DFT results

At the r2SCAN+rVV10 level, the reaction Nb-O + HF → Nb-F + H-O of one molecule with one Nb-O bond in amorphous phase of Nb2O5 (pre-reaction complex at a representative 1.83 Å Nb–O bond, attacked Nb coordinated by 5 O, leaving O by 2 Nb at 136° to that bond) (remark: a learned potential made the glass) shows a separation between the Nb under attack and the departing O of 1.83 angstrom, a distance of the molecule's fluorine atom from the attacked niobium atom of 4.32 angstrom, a distance d(F–H) between the molecule's F and the H being transferred of 0.96 angstrom and a distance d(O–H) between the leaving and transferred atoms of 3.98 angstrom.